Simulation summary

r2SCAN+rVV10 gives B2S2Se (space group P-4m2) a calculated density of 3.15 g/cm^3, a decomposition energy (negative if stable) of 229 meV per atom and a cohesive energy of 4.45 eV per atom.

r2SCAN+U gives GeNiO6W (space group P3c1) a calculated density of 6.68 g/cm^3 and a decomposition energy (negative if stable) of 232 meV per atom.

r2SCAN meta-GGA gives AsHNiZr (space group P-6m2) a calculated density of 7.67 g/cm^3, a decomposition energy (negative if stable) of 36 meV per atom and a N(E_F) of 0.06 per eV per atom.

r2SCAN+rVV10 predicts that AsPZr (space group Pnma) has a calculated density of 6.06 g/cm^3, a cohesive energy of 5.21 eV per atom and a N(E_F) of 0.105 per eV per atom.

r2SCAN meta-GGA gives Cu3O3Sc (space group P2/c) (ISPIN = 1) a calculated density of 5.44 g/cm^3 and a cohesive energy of 5.10 eV per atom.

r2SCAN+U gives CrO6Sc2Zn (space group P21/c) a calculated density of 4.58 g/cm^3 and a decomposition energy (negative if stable) of 79 meV per atom.

r2SCAN+rVV10 gives F8TeTi (space group I-4) a calculated density of 3.35 g/cm^3, a decomposition energy (negative if stable) of 15 meV per atom and a cohesive energy of 4.40 eV per atom.

r2SCAN+rVV10 gives AgAs2Mn5 (space group P4/nmm) a calculated density of 7.06 g/cm^3, a decomposition energy (negative if stable) of 40 meV per atom, a cohesive energy of 3.58 eV per atom and a N(E_F) of 0.46 per eV per atom.

r2SCAN+U predicts that FeMoO3 (space group R-3) has a calculated density of 5.98 g/cm^3 and a decomposition energy (negative if stable) of 15 meV per atom.

r2SCAN+rVV10 predicts that PdPtSr2 (space group Amm2) has a calculated density of 7.57 g/cm^3, a decomposition energy (negative if stable) of 16 meV per atom, a cohesive energy of 4.32 eV per atom and a N(E_F) of 0.13 per eV per atom.

r2SCAN meta-GGA gives CoGa3 (space group P42/mnm) a calculated density of 7.28 g/cm^3, a decomposition energy (negative if stable) of -31 meV per atom, a cohesive energy of 3.50 eV per atom and a N(E_F) of 0.20 per eV per atom.

r2SCAN+rVV10 gives Br2Co2Te (space group I-4m2) a calculated density of 4.96 g/cm^3, a decomposition energy (negative if stable) of 133 meV per atom and a cohesive energy of 3.39 eV per atom.

r2SCAN+U gives BFe2LiO5 (space group Pbam) a calculated density of 4.12 g/cm^3 and a decomposition energy (negative if stable) of 31 meV per atom.

r2SCAN+rVV10 gives Bi2NiSiS6 (space group P-1) a calculated density of 5.10 g/cm^3, a decomposition energy (negative if stable) of 103 meV per atom and a cohesive energy of 3.78 eV per atom.

r2SCAN meta-GGA predicts that C2Mo2Ta (space group Cmcm) has a calculated density of 10.96 g/cm^3, a decomposition energy (negative if stable) of 59 meV per atom, a cohesive energy of 7.19 eV per atom and a N(E_F) of 0.38 per eV per atom.

r2SCAN+rVV10 predicts that AsCrFMn (space group P4/nmm) has a calculated density of 5.85 g/cm^3, a decomposition energy (negative if stable) of 106 meV per atom, a cohesive energy of 4.00 eV per atom and a N(E_F) of 0.27 per eV per atom.